First-principles data

Crystal & Space group & Case & Functional & Remark & Density of states within about 0.4 eV of the Fermi level [states/eV per atom] \\
\hline
hexagonal Zn$_3$Li & P6$_3$/mmc & point defect Ag$_\text{Zn}$, 5.56% Ag-doped & optB86b-vdW & doubtful: the k-mesh, or the interpolation on it, may be too coarse & 0.235 \\
tetragonal CuZrSi$_2$ & P4/nmm & point defect In$_\text{Si}$ (8-fold site), 1 of 16 replaced & PBEsol & - & 0.369 \\
hexagonal MoTaS$_4$ & P$\bar{6}$m2 & point defect Re$_\text{Mo}$, 1 of 4 replaced & PBE+D3(BJ) & - & 0.413 \\
tetragonal Ru$_2$NbTi & P4/mmm & point defect Ag$_\text{Ti}$, biaxial ε$_∥$ = +1% on (001), 25% Ag & PBEsol & doubtful & 0.499 \\